Computed values

[transition-state theory on r2SCAN+rVV10] clean (110) surface of molybdenum, reaction Ru(tmm)(CO)3 → Ru(tmm)(CO)2* + CO* (Ru(tmm)(CO)3 = tricarbonyl(trimethylenemethane)ruthenium) at a full inhibitor layer of bis(dimethylamino)dimethylsilane (bound by SiMe2(NMe2)2 → SiC6H17N2* + ½ H2; 2.0 per nm²), A = 1.54 nm², P = 10 Pa (remark: not checked against measurements; from a constrained structure, not a true saddle; the inhibitors move aside, over an unknown barrier; the rate leaves out the wait in a deeper state, so may be far too fast; the top may be a constrained point on the way into the layer; with estimated vibrations): log10(r_net / s⁻¹) per site at 150 °C, competing reactions neglected = 1.7, log10(r_net / s⁻¹) per site at 250 °C, competing reactions neglected = 0.8, log10(r_net / s⁻¹) per site at 350 °C, competing reactions neglected = 0.3
[transition-state theory on rev-vdW-DF2//r2SCAN+rVV10] clean (111) surface of copper, reaction CHO2* → H* + CO2 at a full inhibitor layer of HCOOH (bound by HCOOH → CHO2* + ½ H2; 6.7 per nm²), in-plane cell area 1.48 nm² (remark: r2SCAN+rVV10 missed its lab check on layers' densities and losses; a higher saddle may lie on the way; other bonds change too): log10(r_net / s⁻¹) per site at 150 °C, competing reactions neglected = 5.1, log10(r_net / s⁻¹) per site at 250 °C, competing reactions neglected = 6.8, log10(r_net / s⁻¹) per site at 350 °C, competing reactions neglected = 7.9, log10(r_net / s⁻¹) per site at 450 °C, competing reactions neglected = 8.8
[transition-state theory on optB88-vdW//r2SCAN+rVV10] H/Ge(100)-(2×1) at one H per dimer atom, reaction Ge-H* + PH3 → Ge-PH2* + H2, A = 1.28 nm², P = 10 Pa (remark: r2SCAN+rVV10 missed its lab check on sticking probabilities; with estimated vibrations): log10(r_net / s⁻¹) per site at 150 °C, competing reactions neglected = -18.3, log10(r_net / s⁻¹) per site at 250 °C, competing reactions neglected = -14.5, log10(r_net / s⁻¹) per site at 350 °C, competing reactions neglected = -11.9, log10(r_net / s⁻¹) per site at 450 °C, competing reactions neglected = -10.0
[transition-state theory on rev-vdW-DF2//r2SCAN+rVV10] clean (0001) surface of ruthenium, reaction Ru(chd)(CO)3 → Ru(chd)(CO)2* + CO* (Ru(chd)(CO)3 = tricarbonyl(1,3-cyclohexadiene)ruthenium) at a full inhibitor layer of butanethiol (bound by BuSH → C4H9S* + ½ H2; 5.7 per nm²), A = 1.57 nm², P = 10 Pa (remark: not checked against measurements; a spectator ligand has slipped on or left its metal; from a constrained structure, not a true saddle; the inhibitors move aside, over an unknown barrier; the top may be a constrained point on the way into the layer; with estimated vibrations): log10(r_net / s⁻¹) per site at 150 °C, competing reactions neglected = -44.8, log10(r_net / s⁻¹) per site at 250 °C, competing reactions neglected = -36.6, log10(r_net / s⁻¹) per site at 350 °C, competing reactions neglected = -31.1
[transition-state theory on r2SCAN+rVV10] clean TiN(100), reaction [CH3O]* + Mo(PhEt)2 → [CH3O]Mo(PhEt)* + PhEt (Mo(PhEt)2 = bis(ethylbenzene)molybdenum) at a full inhibitor layer of trimethoxy(propyl)silane (bound by Si(nPr)(OMe)3 → SiC5H13O2* + CH3O*; 1.7 per nm²), less one molecule per cell,, A = 1.78 nm², P = 10 Pa (remark: not checked against measurements; from a constrained structure, not a true saddle; its electronic state is in doubt; with estimated vibrations): log10(r_net / s⁻¹) per site at 150 °C, competing reactions neglected = -20.2, log10(r_net / s⁻¹) per site at 250 °C, competing reactions neglected = -16.7, log10(r_net / s⁻¹) per site at 350 °C, competing reactions neglected = -14.2
[transition-state theory on rev-vdW-DF2//r2SCAN+rVV10] amorphous WO3 slab with a surface OH density of 4.1 per nm², modeling the native oxide on tungsten, reaction Ru(EtCp)2 → Ru(EtCp)* + EtCp* (Ru(EtCp)2 = bis(ethylcyclopentadienyl)ruthenium), A = 1.46 nm², P = 10 Pa (remark: this method missed its lab check on sticking probabilities; a higher saddle may lie on the way; one patch of a glass that a learned potential made; the product can fall back, so it assumes a further step that takes 1 s; the saddle covers only part of the step; with estimated vibrations): log10(r_net / s⁻¹) per site at 150 °C, competing reactions neglected = -24.8, log10(r_net / s⁻¹) per site at 250 °C, competing reactions neglected = -22.8, log10(r_net / s⁻¹) per site at 350 °C, competing reactions neglected = -21.4, log10(r_net / s⁻¹) per site at 450 °C, competing reactions neglected = -20.4
[transition-state theory on ωB97M-V//r2SCAN+rVV10] methylated amorphous SiO2 as a model for SiOCH, with 2.8 Si–CH3 nm⁻² and 1.4 OH nm⁻², reaction O-H* + SiHCl3 → O-SiCl3* + H2, A = 1.45 nm², P = 10 Pa (remark: r2SCAN+rVV10 missed its lab check on sticking probabilities; one patch of a glass that a learned potential made; the slab may have a lower form; with estimated vibrations): log10(r_net / s⁻¹) per site at 150 °C, competing reactions neglected = -14.5, log10(r_net / s⁻¹) per site at 250 °C, competing reactions neglected = -11.9, log10(r_net / s⁻¹) per site at 350 °C, competing reactions neglected = -10.0, log10(r_net / s⁻¹) per site at 450 °C, competing reactions neglected = -8.7
[transition-state theory on ωB97M-V//r2SCAN+rVV10] amorphous HfO2 with 6.7 OH/nm², reaction O-H* + HfCp(NMe2)3 → O-Hf(C5H5)(NMe2)2* + HNMe2 (HfCp(NMe2)3 = (cyclopentadienyl)tris(dimethylamido)hafnium) at a full inhibitor layer of butanethiol (bound by BuSH + OH* → C4H9S* + H2O; 3.3 per nm²), A = 1.19 nm², P = 10 Pa (remark: not checked against measurements; one patch of a glass that a learned potential made; with estimated vibrations): log10(r_net / s⁻¹) per site at 150 °C, competing reactions neglected = -12.5, log10(r_net / s⁻¹) per site at 250 °C, competing reactions neglected = -10.8, log10(r_net / s⁻¹) per site at 350 °C, competing reactions neglected = -9.6
[transition-state theory on rev-vdW-DF2//r2SCAN+rVV10] non-crystalline Si3N4 with 4.3 surface NH2 and 4.3 surface NH per square nanometer, reaction Ru(PhEt)(Et-chd) → Ru(PhEt)* + Et-chd (Ru(PhEt)(Et-chd) = (1-ethyl-1,4-cyclohexadiene)(ethylbenzene)ruthenium) at a full inhibitor layer of acetylacetone (enol) (bound by Hacac + NH2* → C5H7O2* + NH3; 3.4 per nm²), A = 1.16 nm², P = 10 Pa (remark: not checked against measurements; crowded by its periodic images; from a constrained structure, not a true saddle; its edge-sharing tetrahedra may be unusually reactive; one patch of a glass that a learned potential made; the final products' energy is unknown; the slab has a lower form; with estimated vibrations): log10(r_net / s⁻¹) per site at 150 °C, competing reactions neglected = -59.2, log10(r_net / s⁻¹) per site at 250 °C, competing reactions neglected = -47.7, log10(r_net / s⁻¹) per site at 350 °C, competing reactions neglected = -39.9
[transition-state theory on r2SCAN+rVV10] disordered RuO2 layer on Ru(0001), with 3.8 OH per nm² (a model of ruthenium's native oxide), reaction AcOH → OAc* + H* (by O-H scission; AcOH = acetic acid), 1.57 nm² cell, gas at 10 Pa (remark: this method missed its lab check on sticking probabilities; a lower path may exist; one patch of a glass that a learned potential made; the product can fall back, so it assumes a further step that takes 1 s; the saddle may be that of another motion; with estimated vibrations): log10(r_net / s⁻¹) per site at 150 °C, competing reactions neglected = 0.3, log10(r_net / s⁻¹) per site at 250 °C, competing reactions neglected = 0.1, log10(r_net / s⁻¹) per site at 350 °C, competing reactions neglected = -1.6, log10(r_net / s⁻¹) per site at 450 °C, competing reactions neglected = -3.3
[transition-state theory on rev-vdW-DF2//r2SCAN+rVV10] pristine amorphous Al2O3, reaction SiMe3(NMe2) → SiC4H12N* + CH3* (SiMe3(NMe2) = (dimethylamino)trimethylsilane), A = 1.11 nm², P = 10 Pa (remark: this method missed its lab check on sticking probabilities; one patch of a glass that a learned potential made; with estimated vibrations): log10(r_net / s⁻¹) per site at 150 °C, competing reactions neglected = 0.4, log10(r_net / s⁻¹) per site at 250 °C, competing reactions neglected = 2.6, log10(r_net / s⁻¹) per site at 350 °C, competing reactions neglected = 2.4, log10(r_net / s⁻¹) per site at 450 °C, competing reactions neglected = 1.3
[transition-state theory on r2SCAN+rVV10] wz-CoO(0001) with 5.7 bridging OH nm⁻², as a model of the native oxide on cobalt, reaction [C5H7O2]* + Hf(NMe2)4 → NMe2* + [C5H7O2]Hf(NMe2)3* (Hf(NMe2)4 = tetrakis(dimethylamido)hafnium) at a full inhibitor layer of acetylacetone (enol) (bound by Hacac + OH* → C5H7O2* + H2O; 2.8 per nm²), A = 1.40 nm², P = 10 Pa (remark: not checked against measurements; a higher saddle may lie on the way; a surface atom is drawn up, over an unknown barrier; an unconfirmed saddle; other bonds change too; with estimated vibrations): log10(r_net / s⁻¹) per site at 150 °C, competing reactions neglected = -34.8, log10(r_net / s⁻¹) per site at 250 °C, competing reactions neglected = -29.2, log10(r_net / s⁻¹) per site at 350 °C, competing reactions neglected = -25.4
[transition-state theory on rev-vdW-DF2//r2SCAN+rVV10] amorphous Ta2O5 with 4.7 OH/nm², reaction O-H* + MoOCl4 → O-MoOCl3* + HCl, A = 1.27 nm², P = 10 Pa (remark: this method missed its lab check on sticking probabilities; a lower path may exist; a proton moves first, over the path's highest saddle; includes a surface proton's move; one patch of a glass that a learned potential made; other bonds change too; the slab has a lower form): log10(r_net / s⁻¹) per site at 150 °C, competing reactions neglected = 4.2, log10(r_net / s⁻¹) per site at 250 °C, competing reactions neglected = 4.2, log10(r_net / s⁻¹) per site at 350 °C, competing reactions neglected = 4.1, log10(r_net / s⁻¹) per site at 450 °C, competing reactions neglected = 4.1
[transition-state theory on r2SCAN+rVV10] Si(100)-(2×1), with one H on each dimer atom, reaction Si-H* + HfCpCl3 → Si-HfCl3* + CpH (HfCpCl3 = trichloro(cyclopentadienyl)hafnium), 1.18 nm² cell, gas at 10 Pa (remark: this method missed its lab check on sticking probabilities; the saddle may be that of another motion; with estimated vibrations): log10(r_net / s⁻¹) per site at 150 °C, competing reactions neglected = -21.5, log10(r_net / s⁻¹) per site at 250 °C, competing reactions neglected = -17.7, log10(r_net / s⁻¹) per site at 350 °C, competing reactions neglected = -15.1, log10(r_net / s⁻¹) per site at 450 °C, competing reactions neglected = -13.2
[transition-state theory on optB88-vdW//r2SCAN+rVV10] amorphous TiO2 with 4.1 OH/nm², reaction O-H* + Ti(NMe2)4 → O-Ti(NMe2)3* + HNMe2 (Ti(NMe2)4 = tetrakis(dimethylamido)titanium) at a full inhibitor layer of bis(dimethylamino)dimethylsilane (bound by SiMe2(NMe2)2 + H* → SiC4H12N* + C2H7N; 2.0 per nm²), less one molecule per cell,, A = 1.46 nm², P = 10 Pa (remark: not checked against measurements; an unconfirmed saddle; one patch of a glass that a learned potential made; with estimated vibrations): log10(r_net / s⁻¹) per site at 150 °C, competing reactions neglected = 2.9, log10(r_net / s⁻¹) per site at 250 °C, competing reactions neglected = 0.9, log10(r_net / s⁻¹) per site at 350 °C, competing reactions neglected = -0.4
[transition-state theory on HSE06-D3(BJ)//r2SCAN+rVV10] hydroxylated m-ZrO2(-111), bridging OH coverage 4.5 nm⁻², reaction Hf(MeCp)2Me2 → Hf(MeCp)2Me* + Me* (Hf(MeCp)2Me2 = dimethylbis(methylcyclopentadienyl)hafnium), A = 1.33 nm², P = 10 Pa (remark: r2SCAN+rVV10 missed its lab check on sticking probabilities; the product can fall back, so it assumes a further step that takes 1 s; with estimated vibrations): log10(r_net / s⁻¹) per site at 150 °C, competing reactions neglected = 3.2, log10(r_net / s⁻¹) per site at 250 °C, competing reactions neglected = 0.7, log10(r_net / s⁻¹) per site at 350 °C, competing reactions neglected = -1.8, log10(r_net / s⁻¹) per site at 450 °C, competing reactions neglected = -3.6